According to LDA, rutile-type TiO2 with 2 substitutional Ga on the Ti sublattice and 1 vacancy on the O sublattice per 16-formula-unit cell (lowest arrangement found, stress-free, space group Cm) (remark: not checked against measurements) has a computed bandgap energy of 1.9 eV. At the rev-vdW-DF2 level, Pd substituting for one Mo atom at a depth of 2.1 Å in Mo(110) shows a Pd height above the topmost atoms of the clean surface of -2.18 Å, a Pd displacement from the ideal lattice site of 0.05 Å, a shortest Pd–Mo distance of 2.74 Å, a Bader charge on Pd of -0.78 e and a Δr_max (host atoms) of 0.13 Å. According to r²SCAN+rVV10, single Co atom on free-standing graphene with a six-atom vacancy (one ring removed) whose 6 edge atoms are each terminated by one F (remark: not checked against measurements; a trap on the path costs more to leave) has a barrier to cross the sheet from its landing position of 0.69 eV. According to optB88-vdW//rev-vdW-DF2, the reaction 1/2 [RuF5]2(g) + 5/8 Si2H6(g) → Ru(s) + 5/4 SiF4(g) + 15/8 H2(g) (remark: this method missed its lab check, putting depositions too far uphill) has an electronic contribution to the reaction energy of -9.83 eV, a free energy change of the reaction at 200 °C, 1 bar of each gas of -10.93 eV, a free energy change of the reaction at 300 °C, 1 bar of each gas of -11.14 eV and a free energy change of the reaction at 400 °C, 1 bar of each gas of -11.35 eV. At the PBE0-D3(BJ) level, the gas-phase reaction Zr(MeCp)(NH2)3 → Zr(MeCp)(NH2)2 + NH2 (remark: not checked against measurements) shows a reaction enthalpy for bond cleavage at 298 K of 382.8 kJ mol⁻¹ and a ΔS(298 K, 1 bar) for the reaction of 173 J/(mol K). At the r2SCAN level, the 24 Ga atoms in low-density a-InGaZnO4 model with ρ = 4.75 g·cm⁻³ (defect-free, quenched sample 7) (remark: not checked against measurements; a learned potential made the glass) shows a width (standard deviation) of the distribution of initial-state 1s shifts over gallium atoms of 0.29 eV, a minimum initial-state Ga 1s binding energy shift relative to the mean of -0.70 eV and a most positive initial-state Ga 1s chemical shift from the average binding energy of these gallium atoms of 0.54 eV. At the ωB97X-D3(BJ) level, an intermediate in the gas-phase exchange of ligands between Ni(CH2CHCH2)2 and BH3 to give NiH(CH2CHCH2) and BH2CH2CHCH2 (singlet, with both the old and the new bonds) shows a r(Ni–C) of the scissile bond of 2.16 Å, a MBO of the Ni–C bond that breaks in the reaction of 0.85, a r(B–H) of the scissile bond of 1.32 Å, a MBO of the B–H bond that breaks in the reaction of 0.58, a Ni-H internuclear distance for the bond formed in going from reactants to products of 1.65 Å and a Ni–H Mayer BO (bond made in the reaction) of 0.39. According to r2SCAN, an O–F defect pair (O_i–F_i) in Ge (at the measured lattice, charge +1, atom: O with 2 Ge at 1.78 to 1.83 Å, part of the defect) has a ground-state partial charge on oxygen from Bader analysis of -1.19 e. At the RPBE on r²SCAN+rVV10 geometries level, a shorted FeCAP made of (001)-oriented Pca21 HfO2 and (111)-oriented, nitrogen-terminated TaN electrodes (8 cation planes thick, rock-salt TaN strained to fit the film, abrupt single-domain model, polarization counted from cubic fluorite) (remark: the same calculation in HSE06 missed its lab check; an electrode reconstructed) shows an electron Schottky barrier height with polarization pointing away from the interface of 1.58 eV, an electron Schottky barrier height with polarization pointing toward the interface of 3.04 eV, a hole barrier Φ_h at the interface with negative bound polarization charge of 3.09 eV and a hole Schottky barrier height with polarization pointing toward the interface of 1.63 eV. At the r²SCAN ΔSCF level, a H–Ge defect pair (H_i–Ge_Si) in beta-Si3N4 (charge -1, atom: Ge with 3 N at 1.96 to 2.03 Å, part of the defect) (remark: such values missed their lab check) shows a Ge 2p core-level binding energy shift relative to substitutional Ge on the Si site in charge state 0 of -2.09 eV, a Ge 2p initial-state CLS vs. Ge_Si (q = 0) of -2.00 eV and a final-state contribution to the Ge 2p core-level shift relative to Ge on the Si site in charge state 0 of -0.09 eV. At the RPBE level, Si replacing Zr (Si_Zr) in rock-salt ZrN (remark: not checked against measurements) shows a diagonal component of the isotropic elastic dipole tensor, P_11 = P_22 = P_33 (positive for lattice expansion) of -8.4 eV. According to HSE06 + Boltzmann transport with a constant mean free path, hexagonal LuPtAs (space group P63/mmc) (r2SCAN structure) (remark: the same calculation in r2SCAN missed its lab check; so anisotropic that a polycrystal's value can lie far from the mean) has an ordinary R_H at 295 K (H ∥ a, low-field limit, negative if electron-like) of -7.49 ×10⁻¹⁰ m³/C, an ordinary weak-field Hall coefficient at 295 K with the field along the c axis (negative for electron-like carriers) of 26.6 ×10⁻¹⁰ m³/C and an orientationally averaged weak-field ordinary Hall coefficient at 295 K of 3.87 ×10⁻¹⁰ m³/C. According to CCSD(T)//ωB97X-D3(BJ), the Hf(OH)2⁺ + OH + 2e⁻ channel in electron ionization of gas-phase Hf(OH)3 (remark: not checked against measurements) has a thermodynamic energy threshold E_thr at 0 K of 12.07 eV. At the PBE0-D3(BJ)//ωB97X-D3(BJ) level, AlH(CH3)2 + SiH2Cl2 → AlH2(CH3) + SiHCl2CH3 (gas-phase ligand exchange) (remark: not checked against measurements) shows an activation enthalpy at 298 K relative to the separated reactants on the singlet surface of 49.7 kJ mol⁻¹. At the PBEsol ΔSCF on r²SCAN+rVV10 geometries level, an N atom (bonded to 2 C and Mo; accepting an H bond from O; one of 2 alike) of intact adsorbed Mo(NMe2)4 on non-crystalline Al2O3 carrying 7.2 OH per nm² of surface (coverage 0.90 per nm²) (remark: its lab check passed, but had no case like this; one small patch, and a learned potential made the glass; the surface is metastable, as it has a lower form; at best metastable, as a reacted form is lower) shows a binding energy E_b of the nitrogen 1s level with respect to the vacuum level of the surface without adsorbates (calibrated to one measured line) of 403.52 eV. According to r²SCAN+rVV10, Gd-substituted m-phase HfO2 (P21/c) with a Gd cation fraction of 6.25% and a compensating O-vacancy fraction of 1.56% (clamped to the polar phase's (111) plane at +3% biaxial strain, in its own lowest orientation, one quasi-random Hf30Gd2O63 cell) has a V per cation of 34.12 Å³ and a mean of the two in-plane normal stresses (positive in tension) of -0.3 GPa. According to HSE06//r²SCAN+rVV10, OH-terminated α-quartz SiO2(0001) (9.7 geminal OH per nm²) after uptake of 2.8 HCl per nm² (1.44 nm² cell) has a shift of the vacuum level from the unmodified surface, relative to the potential deep in the slab of 0.48 eV. According to PBEsol, Si randomly substituted for Co in hexagonal Co (space group P63/mmc) (6.2 per 100 lattice sites, begun with parallel moments) has a typical Si–Si nearest-neighbor distance of 3.18 Å, a typical nearest-neighbor distance from Si to Co of 2.40 Å and a typical Co–Co nearest-neighbor distance of 2.42 Å. According to r²SCAN+rVV10, the reaction Mo(PhEt)2 → C16H19Mo* + H* (by C-H scission; Mo(PhEt)2 = bis(ethylbenzene)molybdenum) at a full inhibitor layer of aniline (bound by aniline → C6H6N* + ½ H2; 2.0 per nm²), less one molecule per cell, on bare W(110) (1.48 nm² cell) has a r‡(C–H) for the reacting atoms of 1.51 Å, a r‡(H–W) for the reacting atoms of 1.83 Å and a r‡(C–W) for the reacting atoms of 2.33 Å. At the CCSD(T)//ωB97X-D3(BJ) level, the gas-phase dissociative electron attachment e⁻ + InH2(SMe) → InH(SMe)⁻ + H (remark: not checked against measurements) shows a thermodynamic energy threshold E_thr at 0 K of 1.00 eV. At the HSE06 level, the polar Pca2₁ phase of Hf0.5Zr0.5O2 with 6.25 cat.% Al and 3.12 cat.% W (stress-free, one quasi-random Zr15Hf14Al2WO64 cell) (remark: not checked against measurements) shows an a lattice parameter of 5.299 Å, a b of 5.011 Å and a c-axis lattice parameter of 5.059 Å. According to optB88-vdW//r²SCAN+rVV10, the reaction Si-H* + aniline → Si-NHPh* + H2 on Si(100)-(2×1), with one H on each dimer atom (1.18 nm² cell) (remark: r2SCAN+rVV10 missed its lab check on barriers; a lower path may exist) has an activation barrier from the adsorbed state of 1.74 eV and a transition-state energy referenced to the reactants at infinite separation of 1.24 eV. According to PBEsol, rutile-type TiO2 with 2 substitutional Y on the Ti sublattice and 1 vacancy on the O sublattice per 8-formula-unit cell (lowest arrangement found, (110) film clamped to the lattice of RuO2, space group Cm, the ideal rutile cell's axes a ≤ b, single domain at 0 K and fixed strain) (remark: the same calculation in r2SCAN+rVV10 missed its lab check; the rutile cell is partly reconstructed; for one orientation of the dopants; the cell is polar, so this may be a frozen ferroelectric's response; undoped rutile TiO2 comes out much too soft) has a min. principal dielectric constant (static) of 12.5, a middle eigenvalue of ε_static of 39.1 and a largest eigenvalue of the static dielectric tensor of 45.9. At the optB88-vdW//rev-vdW-DF2 level, the reaction Ti(CH3CH(CH3)O)2(NH3)* → Ti(CH3CH(CH3)O)2* + NH3* on N/Ti-terminated TiN(100) (remark: the same calculation in rev-vdW-DF2 missed its lab check) shows an activation barrier relative to the adsorbed reactant of 0.47 eV.